Q: What does r2SCAN give for Mg2ZrO4 [Pbam]?
A: The total (electronic + ionic) dielectric constant is 17.4.